Computed values

diffusion of the interstitial C along the (114)[1-10] symmetric tilt grain boundary in C11b WSi2 by RPBE (remark: not checked against measurements) -> point-defect segregation energy from bulk WSi₂ (negative if exothermic) -2.53 eV